First-principles data

Q: What does DD-PBE0 on HSE06 geometries give for F on O's site next to N on O's site in monoclinic HfO2 in P21/c (charge -1, spin 1/2, on the O site with 4 Hf at a mean 2.20 Å and the O site with 3 Hf at a mean 2.08 Å, about C1 symmetry, nucleus: Hf with 7 O at 2.05 to 2.26 Å, 5.65 Å from the atom with the most spin) (remark: hardly checked against measurements for such a metal; the orbital term is left out, and may be large; the isotropic part lacks core polarization)?
A: The ¹⁷⁷Hf isotropic hyperfine parameter a_iso is 18.5 MHz and the axial hyperfine constant b of hafnium-177 with A∥ = a + 2b is -0.47 MHz.